DFT results

Formula	Space group	System	Theory	Calculated E_gap [eV]
CsLiNiF6	P312	-	SCAN	2.91
SrGaAlS4	P4/nbm	-	HSE06 hybrid DFT	3.72
Hf2TiSnS4Se4	C2/m	-	vdW-DF-cx	0.00
C2HgN2Se2	P2_1/c	-	MN12-SX	3.32
NiPTe	P3m1	-	PBEsol+DMFT	0.00
dinickel orthosilicate spinel	-	+1.5% biaxial strain in the (111) plane	HSE06 hybrid DFT	4.52
Mg2BeP2	P3m1	-	MN15	3.02
Li2ZnGeTe4	I-42m	-	r2SCAN meta-GGA	0.76
Ga2CO	R-3m	on the lattice of Al2CO	HSE06 hybrid DFT	0.67
Cs2Li4Br5Cl	I-42m	-	CAM-B3LYP	8.87
BaSrPdZn	R3m	-	HSE06 hybrid DFT	0.00
ordered Cd0.8Zn0.2Se0.4Te0.6	Imm2	-	AM05	0.62